Simulation summary

r2SCAN+rVV10 run on HfO2(-111) (monoclinic, hydroxylated, 2.3 terminal OH nm⁻² + 2.3 bridging OH nm⁻²), Cl atom (bonded to W) of intact adsorbed WCl6, at a coverage of 0.76/nm² (remark: at best metastable, as a reacted form is lower; a bond of the surface opens) finished: interatomic distance between bonded Cl and W atoms = 2.34 angstrom, vertical distance above the highest heavy atom of the adsorbate-free surface = 3.2 angstrom
r2SCAN+rVV10 run on uncovered (111) face of rhodium, Cl atom (in Cl3W; bonded to W, and to 2 Rh of the surface) of the adsorbed product of the step WCl4* → WCl3* + Cl* (earlier: WCl5 dissociates at its bond to Cl), at a coverage of 1.01/nm² (remark: the product may have lower forms) finished: interatomic distance between bonded Cl and W atoms = 2.52 angstrom, minimum adsorbate–substrate bond length d(Cl–Rh) = 2.46 angstrom, Cl-Rh bond length to surface (max) = 2.51 angstrom, vertical distance above the highest heavy atom of the adsorbate-free surface = 2.2 angstrom